Calculated properties

RbZnAs (space group P-6m2) by HSE06 -> calculated VBM–CBM gap 1.0 eV
BaMgIn3 (space group I-4m2) by HISS -> calculated VBM–CBM gap 0.0 eV
NaLi2Nb3O6 (space group Cm) by r²SCAN -> calculated VBM–CBM gap 1.8 eV
HfLi3CuZn (space group R3m) by HSE06 -> calculated VBM–CBM gap 0.0 eV
Ba2GeSiN4 (space group I-4) by MN12-SX -> calculated VBM–CBM gap 3.5 eV
In5Ga2P5As2 (space group R3m), +0.75% biaxial strain in the (0001) plane by RS-DDH -> calculated VBM–CBM gap 0.7 eV
LaYO3 (space group P3m1), 1 + 1 superlattice by r²SCAN0 -> calculated VBM–CBM gap 6.6 eV
MgIn2SnN4 (space group I-42m) by HSE06 -> calculated VBM–CBM gap 1.3 eV
NaCaSeCl (space group R3m), on the lattice of NaSrSeCl by HSE06 -> calculated VBM–CBM gap 3.6 eV
Sn2PbO6 (space group Cm) by HSE06 -> calculated VBM–CBM gap 2.2 eV
CsKAuP (space group Ama2), on the lattice of RbKAuP by LDA -> calculated VBM–CBM gap 1.0 eV
cinnabar (HgS) (space group P3_221) by GW (G₀W₀@HSE06) -> calculated VBM–CBM gap 2.6 eV; vs experiment: band gap 2.1 eV (red form)
Mg2Y3In (space group P-3m1) by HSE06 -> calculated VBM–CBM gap 0.0 eV
Sc4AsSe3 (space group Cmmm) by HSE06 -> calculated VBM–CBM gap 0.0 eV
K2Li2PtO4 (space group C2/m), +0.5% uniaxial strain along [001] by LDA -> calculated VBM–CBM gap 1.2 eV
Sc4AsS4 (space group I4/m) by PBEsol -> calculated VBM–CBM gap 0.0 eV